Computed values

gaseous ReOF4 (name: tetrafluorooxorhenium) was studied in ωB97X-D3(BJ), where its Re-O distance equals 1.641 Å, its Re-F distance (center to ligand) equals 1.854 Å, its smallest F-Re-F angle equals 85 degrees, its largest F-Re-F angle equals 144 degrees and its F-Re-O angle equals 108 degrees.
Within PBE0-D3(BJ), gaseous ReO3F is found to have a Re-O distance (centre to ligand) of 1.683 Å, a Re-F distance (centre to ligand) of 1.833 Å, an intrinsic atomic orbital charge on the central Re of 2.17 e and a Bader charge on the central Re of 2.99 e.